First-principles data

crystal & symmetry & system & method & remark & E$_{surf}$ [J/m^2] \\
\hline
tetragonal YNi$_2$Al$_2$(100) slab & I4/mmm, No. 139 & 6.0 Å film & PET-OMat-S (machine-learned potential) & - & 1.43 \\
monoclinic Sr$_2$Nb$_2$O$_7$(110) slab & C2/m, No. 12 & 11.2 Å film & rMS-RPBEl & doubtful: it includes the strain energy of another functional's geometry & 0.33 \\
La2AsTe & P4/mmm & (110) surface, 15.6 Å film & MACE-MPA-0 (machine-learned potential) & - & 0.47 \\
trigonal Al$_4$P$_3$As(11$\bar{2}$0) slab & P3m1, No. 156 & 9.7 Å film & PET-OMat-S+D3(BJ) (machine-learned potential) & - & 1.00 \\